DFT results

## Zn6SSe2Te3 (Pmm2)
PET-OMAD-S (machine-learned potential) results
VRH shear modulus G: 25.69 GPa
VRH Young's modulus: 66.89 GPa
isotropic Poisson ratio (VRH): 0.302
longitudinal wave velocity of the polycrystalline aggregate: 4.079 km s⁻¹
polycrystalline shear wave velocity: 2.172 km s⁻¹
Debye temperature from elastic constants: 248.7 K

## BaZnBiSb (I4/mmm)
DFT (PBEsol) results
bulk elastic modulus: 40 GPa

## KBiHf2O6 (R3)
HSE06 hybrid DFT results
remark: doubtful: two programs disagree under PBEsol
bulk elastic modulus: 102 GPa

## Ag3Be2F7 (I4/mmm), P = 16 GPa
BEEF-vdW results
V/N: 9.9 Å³ per atom

## GaB2As3 (P6_3mc), biaxial ε_∥ = -0.5%, (0001) plane
r2SCAN meta-GGA results
relative change in the (0001) interplanar spacing: 0.113 %

## Au2HgSiSTe3 (Cm)
PBE0-1/3 results
calculated electronic band gap: 1.92 eV

## CaZn (P4/mmm)
DFT-LDA results
remark: doubtful: it includes the strain energy of another functional's geometry
enthalpy of formation: -0.22 eV atom⁻¹

## Ba2Cu2MnO2Se2 (I4/mmm)
HSE06 hybrid DFT results
calculated electronic band gap: 0.00 eV

## C16H6N4O4 (P2_1), P = 4.5 GPa
rVV10 results
remark: doubtful: the cell isn't fully relaxed; without LO-TO splitting
highest optical phonon frequency at Γ: 3274 cm-1

## K2CaPbBr6 (Fm-3m)
r2SCAN meta-GGA results
CBM effective mass: 0.46 m_0

## Sr2LuIn3O8 (R-3m)
DFT (PBEsol) results
ε(0): 11.1

## LuScGe2O7 (C2)
DFT (PBEsol) results
lowest zone-center optical phonon frequency (negative if imaginary): 70.94 cm-1

## D019 MoIr3
OFR2 results
remark: doubtful
D(E) averaged from about 0.2 eV below to about 0.2 eV above E_F: 0.663 states/eV per atom

## YFeB (P4/nmm), biaxial ε_∥ = +3%, (001) plane
r2SCAN+rVV10 results
remark: doubtful: it relaxed to a cell whose proportions differ from the given one's by over 8%
V/N: 16.3 Å³ per atom

## RuCo3 (P4/mmm), keeping the FeCo3 lattice
DFT (PBEsol) results
net magnetic moment μ: 1.21 μ_B/atom

## SrB2PbO6 (R-3), biaxial ε_∥ = -1.5%, (0001) plane
EV93 results
calculated minimum direct energy gap: 3.172 eV